We ran r2SCAN meta-GGA on LaAg4Zn2 (space group I4/mmm) and found that its electric field gradient V_zz at Zn is 0.62 ×10²¹ V/m², its Zn-site field-gradient asymmetry parameter is 0.00, its magnitude of e²qQ/h at the Zn site is 1.83 MHz and its highest nuclear quadrupole resonance frequency of zinc is 0.548 MHz.

We ran r2SCAN+rVV10 shifted to the HSE06 gap on LaYO2Br2 (space group P4mm) and found that its static refractive index n(0) is 2.01, its clamped-ion dielectric permittivity ε(∞) is 4.04, its optical constant n at 589 nm is 2.05, its birefringence in the long-wavelength limit is 0.065, its optical anisotropy Δn (589 nm) is 0.069 and its Abbe number is 37.